When Pt5Ni3 in R-3m is calculated with r2SCAN, the net magnetic moment is 0.48 μB/atom.

We ran r2SCAN on D019 GaFe3 in P63/mmc, no. 194 (-1% uniaxial strain along [0001]) and found that its net magnetic moment is 1.78 μB/atom.

We ran LDA on AlGaMn in P42/mmc, no. 131 and found that its net magnetic moment is 0.40 μB/atom.

We ran PBEsol+SOC on MnPd in P4/mmm (remark: not the ground state) and found that its net magnetic moment is 2.17 μB/atom.

We ran LDA on Fe2Pt in Fd-3m (spins tetrahedral) and found that its net magnetic moment is 0.00 μB/atom.

We ran HSE06 on BiNiPd6 in P4/mmm, no. 123 (+2% uniaxial strain along [001]) and found that its net magnetic moment is 0.29 μB/atom.

When NiNdO2 in P4/mmm, no. 123 is calculated with LDA (VWN), the net magnetic moment is 0.75 μB/atom.

We ran rev-vdW-DF2 on MnAsS4 in C2/m, no. 12 (spins parallel) and found that its net magnetic moment is 0.34 μB/atom.

When Co2Ta in Fd-3m, no. 227 (+1.5% biaxial strain in the (001) plane) is calculated with WC, the net magnetic moment is 0.20 μB/atom.

We ran v2-sregTM on NiPd2Pt2Co3 in P-4m2, no. 115 and found that its net magnetic moment is 1.03 μB/atom.

We ran mBEEF on V2MoSe4Te2 in P-6m2 and found that its net magnetic moment is 0.23 μB/atom.

When SnIn3Co2Cu2 in Pmm2, no. 25 is calculated with PBEsol, the net magnetic moment is 0.24 μB/atom.

We ran TASK on MoSbF6 in R-3, no. 148 and found that its net magnetic moment is 0.38 μB/atom.

When FeS6F2 in P-1 (spins alternating (001) planes) is calculated with HSE06, the net magnetic moment is 0.00 μB/atom.

When AlCu3ScO6 in R3m, no. 160 is calculated with r2SCAN, the net magnetic moment is 0.27 μB/atom.

We ran WC on ZnNi9Sb2 in P4/mmm, no. 123 and found that its net magnetic moment is 0.02 μB/atom.

When GaFeLa2C in P4/mmm, no. 123 (on the lattice of Sc2FeGaC) is calculated with PBEsol, the net magnetic moment is 0.00 μB/atom.

We ran LDA on SnAuCo2 in P4/mmm, no. 123 (+1% biaxial strain in the (100) plane) and found that its net magnetic moment is 0.28 μB/atom.

When CuCo7 in Fm-3m, no. 225 is calculated with BEEF-vdW, the net magnetic moment is 1.47 μB/atom.

We ran r2SCAN-L on CrAs2Se6 in R3, no. 146 (+1.6% biaxial strain in the (0001) plane) and found that its net magnetic moment is 0.22 μB/atom.

We ran r2SCAN on MnCuS2 in R-3m (on the lattice of MnPdS2) (remark: doubtful: it relaxed to a cell whose proportions differ from the given one's by over 8%) and found that its net magnetic moment is 1.00 μB/atom.

When CrCa2O3Br in P4/nmm, no. 129 is calculated with r2SCAN (remark: not the ground state), the net magnetic moment is 0.43 μB/atom.

When Fe2Au6Cu in C2/m is calculated with r2SCAN, the net magnetic moment is 0.79 μB/atom.

When Ag10Mn in C2/m, no. 12 is calculated with PBEsol, the net magnetic moment is 0.38 μB/atom.